DFT results

Compound & Space group & Case & Method & Remark & Result \\
\hline
a-TiO2 slab with 4.1 surface OH per nm² & - & MoO2Cl2 adsorbed on a full inhibitor layer of trimethoxy(propyl)silane (bound by Si(nPr)(OMe)3 + H* → SiC5H13O2* + CH4O; 2.0 per nm²), less one molecule per cell,, cell footprint 1.46 nm², gas pressure set to 10 Pa & transition-state theory on rev-vdW-DF2//r2SCAN+rVV10 & not checked against measurements; one patch of a glass that a learned potential made; with estimated vibrations & log10 of the equilibrium fractional coverage by the intact molecule, ignoring reactions (400 °C) -6.2 \\
product complex (PC) for the abstraction PtF6(g) + CH3(g) → PtF5(g) + CH3F(g) & - & 2S+1 = 2 & ωB97X-D3(BJ) & - & entropy at 298 K and 1 bar relative to the separated reactants -113.8 J/(mol K); total Hirshfeld charge on the first reactant's atoms -0.27 e; net spin population on the first reactant's atoms 1.00 \\
Pt & Fm-3m & Ni on Pt's site & RPBE & the same calculation in PBEsol missed its lab check & relaxation volume -3.7 Å³; slope of the formation energy with tensile biaxial strain in the (111) plane 40 meV/%; slope of the formation energy with tensile strain under uniaxial stress along [100] 9 meV/% \\
pseudomorphic Ti on bare TiC(100) & - & 2 monolayers & r2SCAN+rVV10 & - & work function 4.03 eV; shortest distance from the first layer to substrate C 2.10 Å; magnitude of the top layer's Hirshfeld spin moment per atom 0.67 μB; top layer's d-band centre relative to the Fermi level 1.10 eV \\
TaSi2 & P6222, #180 & interstitial germanium (Ge_i) diffusion & optB86b-vdW on r2SCAN geometries & not checked against measurements & migration barrier (along [001]) 0.83 eV; migration barrier (in all three dimensions) 1.21 eV; solution energy at the highest saddle (against bulk Ge) 5.33 eV; energy of the true interstitial above the lowest form, where it takes a host atom's site 0.45 eV; migration barrier as a true interstitial, never resting on a host atom's site 1.57 eV \\
gas-phase reaction AlMe2(OiPr) + NH3 → AlMe(NH2)(OiPr) + CH4 & - & - & transition-state theory on PBE0-D3(BJ) & not checked against measurements; the barrier from the reactants' complex may be much higher & log10 of the rate per molecule in s⁻¹ under 100 Pa of the co-reactant (200 °C) 0.3; log10 of the rate per molecule in s⁻¹ under 100 Pa of the co-reactant (300 °C) 0.7; log10 of the rate per molecule in s⁻¹ under 100 Pa of the co-reactant (400 °C) 1.0 \\
aqueous oxidation of the Si-Si bond of Si(AsH2)(SiH3)(OH)-SiH3 (a cluster model of silicon with arsenic) by HO2⁻ & - & 3 extra explicit H2O, [etchant] = 1 M, multistep oxidation pathway & ωB97M-V/C-PCM//B3LYP-D4 & this method missed its lab check & Gibbs energy of the reactant complex relative to the separated reactants (25 °C) -16.4 kJ/mol; Gibbs energy of the first transition state relative to the separated reactants (Si-O forms, 25 °C) 11.1 kJ/mol; Gibbs energy of the intermediate relative to the separated reactants (adduct, 25 °C) -22.1 kJ/mol; Gibbs energy of the second transition state relative to the separated reactants (Si-O forms, Si-Si breaks, O-O breaks and H transfer, 25 °C) 6.2 kJ/mol; Gibbs energy of the product complex relative to the separated reactants (25 °C) -545.7 kJ/mol \\
gaseous WClBr⁻ & - & sextet, anion of: bromochlorotungsten & ωB97X-D3(BJ) & a ground state's spin is unsure; the ion may have a lower form & harmonic wavenumber (mode 1 of 4 in ascending order) 47 cm-1; harmonic wavenumber (mode 2 of 4 in ascending order) 48 cm-1; harmonic wavenumber (mode 3 of 4 in ascending order) 204 cm-1; harmonic wavenumber (mode 4 of 4 in ascending order) 298 cm-1 \\
Zn-decorated (10-12)[1-210] symmetric tilt grain boundary in hcp Ru & - & on Ru sites, solute coverage 1.46 atoms/nm² & PBEsol + Landauer transport & the same calculation in r2SCAN missed its lab check on pure metals' clean boundaries; may not be converged & specific resistance added to the clean boundary's 0.011 fΩ m²; specific resistance 0.556 fΩ m²; mean electron reflection probability 49.1 %; Landauer conductance per area 0.8830 ×10¹⁵ S/m² \\
amorphous oxide with a metal composition of In:Ga:Zn = 2:3:1 & - & Ga atom (bonded to 4 O; 3.59 Å from the defect) at interstitial H (charge -1; as H on metal; nearest metals Zn at 1.6 Å, Ga at 1.9 Å, Zn at 2.3 Å, Ga at 2.8 Å and Ga at 3.0 Å) & r2SCAN & such values missed their lab check; a learned potential made the glass; usually not the lowest form at this charge & quadrupole coupling C_Q of ⁷¹Ga 19.5 MHz; field-gradient asymmetry η 0.51 \\
β-Si3N4 & P63/m, #176 & tantalum incorporated on the silicon sublattice, defect charge +1, conc. 1E20 cm-3, w/o free-carrier scattering, directional avg. & r2SCAN + T-matrix and Boltzmann transport & this method missed its lab check on dopants that give free carriers; the defect's scattering is probably a little low; this method makes the pure crystal's conductivity far too high & lattice thermal conductivity at 300 K (with only the defect's force-constant change) 117 W/(m K) \\
amorphous In-Ga-O with In:Ga = 1:5 & - & H atom (neighbours Ga at 1.65 Å (which has 4 O), Ga at 2.05 Å (5 O); nearest O at 2.52 and 2.62 Å) at an O vacancy holding one H (charge 0; as H on metal; the missing O was bonded to 3 Ga; nearest metals Ga at 1.8 Å, Ga at 2.0 Å, Ga at 2.7 Å, Ga at 3.1 Å and Ga at 3.4 Å) & r2SCAN & a learned potential made the glass; this form is never the stable one in HSE06 & net s spin on the atom (in its PAW sphere) 0.002 electrons \\
amorphous oxide with a metal composition of In:Ga:Zn = 1:1:2 & - & O atom (bonded to 2 In, 1 Ga and 1 Zn; 3.10 Å from the defect) at interstitial H (charge +1; as a hydroxyl; nearest metals In at 2.5 Å, Zn at 2.5 Å, In at 2.7 Å, In at 2.7 Å and Zn at 2.7 Å) & LAK on r2SCAN geometries & such values missed their lab check; a learned potential made the glass & quadrupole coupling C_Q of ¹⁷O 2.95 MHz \\
gaseous SnCl3(NCO) & - & - & PBE0-D3(BJ) & - & Sn-Cl distance (centre to ligand) 2.293 Å; Sn-N distance (centre to ligand) 1.987 Å; intrinsic atomic orbital charge on the central Sn 1.42 e; Bader charge on the central Sn 2.16 e \\
the third transition state in the aqueous cleavage of the Si-N bond of Si(NH2)3-NHSiH3 (a cluster model of silicon nitride) by F⁻ & - & 3 further explicit waters, etchant at 1 mol/L, associative path; at this point: Si-N breaks & B3LYP-D4/C-PCM & - & Si-N distance (bond to the leaving group) 2.420 Å; magnitude of the imaginary frequency 152 cm-1 \\
amorphous oxide with a metal composition of In:Ga:Zn = 2:1:2 & - & O atom (bonded to 2 Ga and 1 Zn; 3.77 Å from the defect) at an O vacancy (charge 0; the missing O was bonded to 2 In and 2 Zn; nearest metals Zn at 1.6 Å, Zn at 1.7 Å, In at 1.9 Å, In at 2.6 Å and Ga at 3.4 Å) & LAK on r2SCAN geometries & such values missed their lab check; a learned potential made the glass & quadrupole coupling C_Q of ¹⁷O 3.79 MHz \\